Calculated properties

Q: What does r2SCAN, harmonic give for GdPd2In in Fm-3m?
A: The min ω_opt(Γ) (r2SCAN, < 0 if imaginary) is 68 1/cm, the r2SCAN maximum zone-center phonon frequency without the nonanalytic correction is 137 1/cm, the lowest phonon frequency at cell-doubling wave vectors from r2SCAN (negative values denote imaginary modes) is 30 1/cm, the largest imaginary phonon frequency (r2SCAN, given as negative, 0 if none) is 0 1/cm, the r²SCAN maximum phonon frequency ω_max is 150 1/cm and the ⟨ω_ph⟩ (r2SCAN) is 91 1/cm.

Task: estimate the r2SCAN result for Sr2PdAl2 in C2/c.
Answer: net spin moment 0.0 μB/atom

Q: What does r2SCAN+rVV10 give for Zr10Sn7 in P-31m?
A: The mean atomic volume is 22 Å3/atom.

Task: estimate the r2SCAN+rVV10 result for the (010) surface of Ag2CdGeS4 in Pmn21.
Answer: surface energy σ 0.3 J/m²

Task: estimate the r2SCAN result for ZrRh3Ge2 in Pmc2_1.
Answer: mean atomic volume 16 Å3/atom

Q: What does r2SCAN, harmonic give for In2TeS4 in I4/m?
A: The min ω_opt(Γ) (r2SCAN, < 0 if imaginary) is 62 1/cm, the r2SCAN maximum zone-center phonon frequency without the nonanalytic correction is 355 1/cm, the lowest phonon frequency at cell-doubling wave vectors from r2SCAN (negative values denote imaginary modes) is 34 1/cm, the largest imaginary phonon frequency (r2SCAN, given as negative, 0 if none) is 0 1/cm, the r²SCAN maximum phonon frequency ω_max is 355 1/cm and the ⟨ω_ph⟩ (r2SCAN) is 179 1/cm.

Q: What does r2SCAN give for AgGaTeSe in Cc?
A: The calculated VBM–CBM gap is 0.8 eV.

Q: What does r2SCAN+rVV10 give for BaTeF6 in Fdd2?
A: The elastic shear modulus is 20 GPa and the modulus of elasticity is 50 GPa.